## cubic Sc2O3 [Ia-3], Zr on Sc's site next to Zr on Sc's site, in its lowest form at each charge
HSE results
remark: the supercell may bias an open shell's anisotropy; not checked against measurements
defect level E(0/-1) − E_v, hydrostatic strain with ΔV/V₀ = -1.5%: 5.564 eV
defect level E(0/-1) − E_v, hydrostatic strain with ΔV/V₀ = +1.5%: 5.473 eV
ε(0/-1) − E_VBM at -2% (001) biaxial strain, lowest-energy orientation: 5.519 eV
ε(0/-1) − E_VBM at +2% (001) biaxial strain, lowest-energy orientation: 5.360 eV
Fermi level above E_V at which the stable charge state changes between 0 and -1, for the lowest-energy defect orientation at -1% strain under uniaxial stress along [110]: 5.509 eV
Fermi level above E_V at which the stable charge state changes between 0 and -1, for the lowest-energy defect orientation at +1% strain under uniaxial stress along [110]: 5.485 eV